Computed values

DFT (r2SCAN) predicts that Ti3Sb (Pm-3m, no. 221) has a volumetric mass density of 6.15 g/cm3, an E_hull (compound itself excluded from the hull) of 43 meV per atom, an E_coh of 4.55 eV/atom and a DOS(E_F) of 1.06 per eV per atom.
DFT (r2SCAN) gives KZn4As3 (Cmcm, no. 63) a net magnetization of 0.00 μB per atom.